CrNi9Si2 (P4/mmm, no. 123) was studied in r2SCAN meta-GGA, where its intraband plasma frequency equals 2.24 eV, its root-mean-square Fermi velocity equals 1.81 ×10⁵ m/s, its ρ0λ product equals 20.6 ×10⁻¹⁶ Ω m², its smallest principal plasma frequency equals 1.92 eV, its largest principal value of ωp equals 2.38 eV and its ρλ along the most favorable axis equals 18.3 ×10⁻¹⁶ Ω m².